According to r2SCAN, Ti₂FeCoPt₂Al₂ in P-4m2, no. 115 (remark: metallic, and in good metals electrons carry most of the heat) has a Pugh's ratio B/G of 2.13, a longitudinal elastic wave velocity (vl) of 5.53 km/s, a S-wave velocity VS of 2.97 km/s, a Debye sound velocity vD of 3.32 km/s, a Debye temperature of 410 K and a minimum phonon thermal conductivity of 1.1 W/(m·K). At the r2SCAN level, Fe3Co8Ga5 in R-3m (remark: metallic, and in good metals electrons carry most of the heat) shows a Pugh's ratio B/G of 2.00, a longitudinal elastic wave velocity (vl) of 5.97 km/s, a S-wave velocity VS of 3.27 km/s, a Debye sound velocity vD of 3.64 km/s, a Debye temperature of 480 K and a minimum phonon thermal conductivity of 1.4 W/(m·K).